Task: estimate the transition-state theory on r2SCAN+rVV10 result for the reaction O-[C4H12NSi]* + Hf(OtBu)4 → O-Hf(OtBu)3* + [C4H12NSi]OtBu (Hf(OtBu)4 = tetrakis(tert-butoxo)hafnium) at a full inhibitor layer of bis(dimethylamino)dimethylsilane (bound by SiMe2(NMe2)2 + H* → SiC4H12N* + C2H7N; 2.1 per nm²) on amorphous SiO2 with 4.1 OH per nm² (1.45 nm² cell, gas at 10 Pa) (remark: not checked against measurements; crowded by its periodic images; one patch of a glass that a learned potential made; the slab has a lower form; with estimated vibrations).
Answer: log10 of net reaction events per site per second at 150 °C, disregarding competing reactions -31.0, log10 of net reaction events per site per second at 250 °C, disregarding competing reactions -26.3 and log10 of net reaction events per site per second at 350 °C, disregarding competing reactions -23.0